Simulation summary

With r²SCAN, we obtain for intermetallic Ca2AgSn2 (space group C2/m, No. 12) a bulk modulus of 49 GPa.

Calculations on K3ZnCl5 (space group I4/mcm) with r2SCAN+rVV10 yield an electron mass (in the ab plane) of 0.50 m_e and an electron mass (along c) of 0.46 m_e.

With r²SCAN, we obtain for TaCrAl (space group Amm2) a volume of 14.7 Å³/atom.

With r²SCAN, we obtain for intermetallic AgAu4Zn2 (space group I4/mmm, No. 139) a mean Bader basin volume (Ag) of 14.9 Å³, a mean Bader basin volume (Au) of 21.0 Å³ and a mean Bader basin volume (Zn) of 12.8 Å³.

With r2SCAN+rVV10, we obtain for Cu2Cd3Br8 (copper cadmium bromide) (space group C2/m, No. 12) an electron mass (along b) of 0.26 m_e, an electron mass (along c) of 0.26 m_e and an electron mass (normal to the bc plane) of 0.31 m_e.

With r²SCAN, we obtain for Fe7B3 (space group P63mc) an electrons per atom (filled shells, Fe 3d) of 6.7, a band centre from the Fermi level (filled shells, Fe 3d) of -2.88 eV, an electrons per atom (filled shells, B 2p) of 2.8 and a band centre from the Fermi level (filled shells, B 2p) of -4.48 eV.

With r2SCAN+U, we obtain for ScPuO4 (scandium plutonium oxide) (space group R-3m, No. 166) an electrons per atom (filled shells, O 2p) of 4.7 and a band centre from the valence band top (filled shells, O 2p) of -2.56 eV.

With r²SCAN, we obtain for RbSb2O8P (space group C2/c, No. 15) an electron density of states mass of 0.50 m_e, an effective density of conduction states at 300 K of 8.9e+18 per cm³, a distance to the next conduction band of 0.51 eV, a hole mass of 8.6 m_e, a hole density of states mass of 12 m_e and an effective density of valence states at 300 K of 9.9e+20 per cm³.

With r²SCAN, we obtain for La4Zn2N (lanthanum zinc nitride) (space group C2/m, No. 12) an elastic constant (C46) of 2.2 GPa.

Calculations on Na2OHCl (space group P21/m, No. 11) with HSE yield a theoretical band gap of 5.65 eV.

With r²SCAN, we obtain for CaNbF6 (calcium niobium fluoride) (space group C2/m, No. 12) a magnetic moment of 0.12 μB/atom.

With r²SCAN, we obtain for ErOs2Si2 (space group I4/mmm) a plasma frequency of 4.81 eV, a rms Fermi velocity of 5.36 ×10⁵ m/s, a resistivity times mean free path of 11.9 ×10⁻¹⁶ Ω m², a lowest plasma frequency of 4.45 eV, a highest plasma frequency of 5.47 eV and a resistivity times mean free path along best axis of 9.33 ×10⁻¹⁶ Ω m².

With r2SCAN+rVV10, we obtain for Rb4U3Se10 (rubidium uranium selenide) (space group I4/mmm, No. 139) a volume of 33.6 Å³/atom.

With r²SCAN, we obtain for CsRb2AlF6 (cesium rubidium aluminum fluoride) (space group R-3m, No. 166) an electron density of states mass of 0.64 m_e, an effective density of conduction states at 300 K of 1.3e+19 per cm³, a distance to the next conduction band of 1.96 eV, a hole mass of 15 m_e, a hole density of states mass of 29 m_e and an effective density of valence states at 300 K of 4e+21 per cm³.

With r²SCAN, we obtain for Sc6RuAs2 (space group P-62m) an electrons per atom (filled shells, Sc 3d) of 1.8, a band centre from the Fermi level (filled shells, Sc 3d) of -1.86 eV, an electrons per atom (filled shells, Ru 4d) of 7.5, a band centre from the Fermi level (filled shells, Ru 4d) of -2.55 eV, an electrons per atom (filled shells, As 4s) of 1.6 and a band centre from the Fermi level (filled shells, As 4s) of -11.57 eV.

Calculations on Hf2MnB2 (hafnium manganese boride) (space group P4/mbm, No. 127) with r²SCAN yield a mean Bader charge (Hf) of 1.61 e, a mean Bader charge (Mn) of -0.33 e and a mean Bader charge (B) of -1.44 e.

With r2SCAN+rVV10, we obtain for La8SiBi5 (space group I-4, No. 82) (remark: metallic, and in good metals electrons carry most of the heat) a bulk over shear modulus of 1.76, a longitudinal sound speed of 3.33 km/s, a transverse sound speed of 1.89 km/s, a mean sound speed of 2.10 km/s, a Debye temperature of 195 K and a minimum lattice thermal conductivity of 0.38 W/(m K).

With r²SCAN, we obtain for YRh8P2 (yttrium rhodium phosphide) (space group C2/m, No. 12) an elastic constant (C44) of 114 GPa, an elastic constant (C55) of 97.1 GPa, an elastic constant (C66) of 115 GPa, an elastic constant (C15) of -0.9 GPa, an elastic constant (C25) of -11.5 GPa and an elastic constant (C35) of 31.9 GPa.

Calculations on CaHf2WO8 (calcium hafnium tungsten oxide) (space group Cmmm, No. 65) with r²SCAN yield an energy above hull of 117 meV/atom, a cohesive energy of 7.01 eV/atom, a density of 7.77 g/cm³ and a formation energy with spin-orbit coupling of -3.214 eV/atom.

With r²SCAN, we obtain for CuSbOSe (space group Aem2) an electrons per atom (filled shells, Cu 3d) of 9.8, a band centre from the valence band top (filled shells, Cu 3d) of -2.10 eV, an electrons per atom (filled shells, Sb 5s) of 1.7, a band centre from the valence band top (filled shells, Sb 5s) of -8.06 eV, an electrons per atom (filled shells, Sb 5p) of 1.7 and a band centre from the valence band top (filled shells, Sb 5p) of -4.95 eV.

Calculations on AgMn2S4 (silver manganese sulfide) (space group Fd-3m, No. 227) with r²SCAN yield a wavelength (dip in reflectance) of 590 nm and a reflectance (dip in reflectance) of 26 %.

Calculations on RbPdTe (rubidium palladium telluride) (space group C2/m, No. 12) with r2SCAN+rVV10 yield a wavelength (dip in reflectance) of 530 nm and a reflectance (dip in reflectance) of 14 %.

Calculations on intermetallic Ca4IrIn (space group P-1, No. 2) with r²SCAN yield an electrons per atom (filled shells, Ir 5d) of 8.7, a band centre from the Fermi level (filled shells, Ir 5d) of -2.21 eV, an electrons per atom (filled shells, In 5s) of 1.7, a band centre from the Fermi level (filled shells, In 5s) of -5.23 eV, an electrons per atom (filled shells, In 5p) of 3.6 and a band centre from the Fermi level (filled shells, In 5p) of -1.13 eV.

Calculations on Ba3YbRu2O9 (space group P63/mmc) with r²SCAN yield a states at the Fermi level per eV per atom of its element (Ba 5d) of 0.005, a states at the Fermi level per eV per atom of its element (Yb 5d) of 0.008, a states at the Fermi level per eV per atom of its element (Yb 4f) of 1.10, a states at the Fermi level per eV per atom of its element (Ru 4d) of 0.12 and a states at the Fermi level per eV per atom of its element (O 2p) of 0.023.

With r²SCAN, we obtain for intermetallic TiAuGa (space group P63/mmc, No. 194) a field gradient Vzz (Ti) of -4.28 ×10²¹ V/m², a field gradient's asymmetry (Ti) of 0.15, a quadrupole coupling size (Ti) of 25.6 MHz, a highest NQR line (Ti) of 5.46 MHz, a field gradient Vzz (Ga) of 9.86 ×10²¹ V/m² and a field gradient's asymmetry (Ga) of 0.02.

With r²SCAN, we obtain for YbFe4P12 (ytterbium iron phosphide) (space group Im-3, No. 204) a sizes of spin moments (with spin-orbit coupling, Yb) of 0.29 μB, a sizes of spin moments (with spin-orbit coupling, Fe) of 0.34 μB and a net spin moment (with spin-orbit coupling) of 1.56 μB per formula unit.

With r²SCAN, we obtain for intermetallic CaRh3Zn2 (space group P6/mmm, No. 191) a formation energy of -0.39 eV/atom.

With r²SCAN, we obtain for intermetallic SrY12Co6 (space group Im-3, No. 204) a field gradient Vzz (Y) of -5.63 ×10²¹ V/m², a field gradient's asymmetry (Y) of 0.22, a field gradient Vzz (Sr) of 0.00 ×10²¹ V/m², a field gradient Vzz (Co) of -3.46 ×10²¹ V/m², a field gradient's asymmetry (Co) of 0.83 and a quadrupole coupling size (Co) of 35.1 MHz.

With r²SCAN, we obtain for intermetallic Ta3PdAg (space group I4mm, No. 107) a states at the Fermi level per eV per atom of its element (Ta 5d) of 0.61, a states at the Fermi level per eV per atom of its element (Pd 4d) of 0.18 and a states at the Fermi level per eV per atom of its element (Ag 4d) of 0.057.

With r²SCAN, we obtain for intermetallic NbPd2Ag (space group P4/mmm, No. 123) a field gradient Vzz (Nb) of 0.19 ×10²¹ V/m², a field gradient's asymmetry (Nb) of 0.00, a quadrupole coupling size (Nb) of 1.45 MHz, a highest NQR line (Nb) of 0.242 MHz, a field gradient Vzz (Pd) of 0.96 ×10²¹ V/m² and a field gradient's asymmetry (Pd) of 0.00.

Calculations on TlMg2In2Cl7 (space group C2/m) with r2SCAN+rVV10 yield a field gradient Vzz (In) of -2.73 ×10²¹ V/m², a field gradient's asymmetry (In) of 0.87, a quadrupole coupling size (In) of 50.9 MHz and a highest NQR line (In) of 7.95 MHz.

With r2SCAN+rVV10, we obtain for CsKHgS2 (cesium potassium mercury sulfide) (space group Cmme, No. 67) a distance to the next valence band of 0.00 eV.